DFT results

crystal & system & theory & remark & result \\
\hline
N_O in low-density a-InGaZnO4 (4.75 g/cm³) & on O site, pre-defect bond distances to Ga/Zn/Zn = 1.80/1.91/2.10 Å & DD-PBE0 & a learned potential made the glass; not checked against measurements, and a related check on crystals missed; one site in one model & reaction energy for filling the oxygen vacancy with ½N2 (charge state 0 → -1, Fermi level at the CBM, negative if favorable) 0.05 eV; reaction energy for filling the oxygen vacancy with ½N2 (charge state +2 → -1, Fermi level at the CBM, negative if favorable) -3.27 eV \\
F on O's site in amorphous Ga2O3 & at an O site originally bonded to Ga at 1.82 Å, Ga at 1.84 Å, Ga at 1.89 Å & HSE06 (relaxed in HSE06) & a learned potential made the glass; not checked against measurements; one site in one model & reaction energy for filling the oxygen vacancy with ½F2 (charge state 0 → +1, Fermi level at the CBM, negative if favorable) -3.38 eV; reaction energy for filling the oxygen vacancy with ½F2 (charge state +2 → +1, Fermi level at the CBM, negative if favorable) -4.70 eV \\
fluorine substituting for oxygen in amorphous indium gallium oxide with In:Ga = 1:1 & at an O site with original Ga–O bond lengths of 1.85, 1.88 and 2.04 Å & HISS & a learned potential made the glass; not checked against measurements; one site in one model; includes a lasting rearrangement of the glass & reaction energy for filling the oxygen vacancy with ½F2 (charge state 0 → +1, Fermi level at the CBM, negative if favorable) -4.87 eV; reaction energy for filling the oxygen vacancy with ½F2 (charge state +2 → +1, Fermi level at the CBM, negative if favorable) -5.35 eV \\
chlorine substituting for oxygen in amorphous indium gallium oxide with In:Ga = 1:2 & at an O site with original Ga–O bond lengths of 1.86, 1.87 and 2.06 Å & r2SCAN & a learned potential made the glass; not checked against measurements; one site in one model; includes a lasting rearrangement of the glass & reaction energy for filling the oxygen vacancy with ½Cl2 (charge state 0 → +1, Fermi level at the CBM, negative if favorable) -2.83 eV; reaction energy for filling the oxygen vacancy with ½Cl2 (charge state +2 → +1, Fermi level at the CBM, negative if favorable) -2.17 eV \\
F on O's site in amorphous In-Ga-Zn oxide (In:Ga:Zn = 1:1:4) & at an O site originally bonded to Zn at 1.91 Å, Zn at 1.95 Å, Zn at 1.96 Å, In at 2.18 Å & HSE06 & a learned potential made the glass; not checked against measurements; one site in one model & reaction energy for filling the oxygen vacancy with ½F2 (charge state 0 → +1, Fermi level at the CBM, negative if favorable) -4.46 eV; reaction energy for filling the oxygen vacancy with ½F2 (charge state +2 → +1, Fermi level at the CBM, negative if favorable) -4.75 eV \\
one N atom replacing one O atom in amorphous In-Ga-Zn oxide (In:Ga:Zn atomic ratio 4:1:1) & at an O site with original In–O bond lengths of 2.07, 2.10 and 2.23 Å & HSE06 (relaxed in HSE06) & a learned potential made the glass; not checked against measurements, and a related check on crystals missed; one site in one model & reaction energy for filling the oxygen vacancy with ½N2 (charge state 0 → -1, Fermi level at the CBM, negative if favorable) 1.36 eV; reaction energy for filling the oxygen vacancy with ½N2 (charge state +2 → -1, Fermi level at the CBM, negative if favorable) 1.72 eV \\
chlorine substituting for oxygen in amorphous indium gallium oxide with In:Ga = 3:1 & at an O site with original In–O bond lengths of 2.06, 2.07 and 2.10 Å & HSE06 (relaxed in HSE06) & a learned potential made the glass; not checked against measurements; one site in one model & reaction energy for filling the oxygen vacancy with ½Cl2 (charge state +2 → +1, Fermi level at the CBM, negative if favorable) -1.14 eV \\
fluorine substituting for oxygen in amorphous indium gallium oxide with In:Ga = 2:1 & mean of the values at the individual sites & HSE06 (relaxed in HSE06) & a learned potential made the glass; not checked against measurements; the sites that gave a value needn't be typical & reaction energy for filling the oxygen vacancy with ½F2 (charge state 0 → +1, Fermi level at the CBM, negative if favorable) -4.62 eV; reaction energy for filling the oxygen vacancy with ½F2 (charge state +2 → +1, Fermi level at the CBM, negative if favorable) -4.00 eV \\